Calculated properties

MgAg2TeSe4 in P2/m; r²SCAN; density 6.335 g/cm³; mean distance to the nearest neighbour 2.779 Å
Al5SnSr4 in No. 38; r²SCAN; energy of formation -0.35 eV per atom
S3Se5TaW3 in No. 156; r2SCAN+D3(BJ); volume 19.9 Å³ per atom
C3H12GaN in No. 160; rVV10 (remark: without LO-TO splitting); top optical phonon 3046 cm⁻¹
MnNi2Zn in No. 166; r²SCAN (remark: not the ground state); energy of formation -0.23 eV per atom
CrNbTaTiW4 in No. 166, R-3m ordering, 0% unlike pairs; r²SCAN; density of states within about 0.4 eV of the Fermi level 0.801 states/eV per atom; energy relative to the R3m order 0.285 meV/atom
MnSb4Se8 in No. 166; PBEsol+DMFT; largest lasting moment of a d shell in the paramagnet 4.063 μB; largest instantaneous moment of a d shell 4.153 μB
CdTe (cadmium telluride) in No. 136, shear strain of +2.25% between the [001] and [110] directions; HSE06; mean distance to the nearest neighbour 2.816 Å; shortest distance from Cd to its first shell of neighbours 2.813 Å; longest distance from Cd to its first shell of neighbours 2.878 Å
AlCuRu2 in No. 123; PET-OMat-S (machine-learned potential); energy of formation -0.12 eV per atom
Sc7Fe2Te2 in Imm2; r²SCAN; net moment 0.11 μB per atom
TaNi4Al3 in P4/mmm; PBEsol; calculated band gap 0.00 eV
Co3Ni2Si5 in No. 123; PET-OMat-S (machine-learned potential); elastic constant C44 58.34 GPa; Poisson's ratio (Hill average) 0.426